Calculated properties

PET-OMAD-S (machine-learned potential) predicts that rhombohedral IrCo3Si4 (R3) has a bulk elastic modulus of 233 GPa. PBEsol on HSE06 bands + spin-orbit coupling gives orthorhombic ordered Sc0.25Ga0.25Al0.5N (Pmm2) (+4.5% equibiaxial strain in (001)) an isotropically averaged electron mobility μ_e at 300 K of 358.3 cm²/(V s), a mean electron mobility in the plane of strain at 300 K of 344.4 cm²/(V s) and an out-of-plane electron mobility at 300 K under in-plane strain of 386.0 cm²/(V s). PET-OMAD-S (machine-learned potential) gives Ti3CoIr2Al6 (Cmmm) a V/N of 14.3 A^3/atom. r2SCAN+D3(BJ)+SOC gives trigonal HfSSe (P3m1) a calculated minimum direct energy gap of 1.138 eV. LDA gives FrRbNa2OBr2 (I4mm) an elastic stiffness constant C44 of 0.58 GPa, a maximum phonon frequency at Γ (simulation cell) of 310.6 cm-1 and a VRH Poisson's ratio of 0.356. MACE-MPA-0 (machine-learned potential) gives tetragonal Ga4NAs2Sb (I-42m) (under 1.5 GPa) a softest optical mode frequency at q = 0 (negative if unstable) of 73.39 cm-1. r²SCAN predicts that BaCaSr4In2O2 (I4/mmm) (+2.25% shear strain between [001] and [100]) (remark: without LO-TO splitting) has a highest Γ-point phonon frequency of 303 cm-1. r²SCAN gives rhombohedral KNbO3 (R3m) (+2% biaxial strain in the (0001) plane, other dimensions held) a static relative permittivity of 23.7. Experimentally, unstrained KNbO3 (Amm2) has a static permittivity of 700 (293 K, approximate value).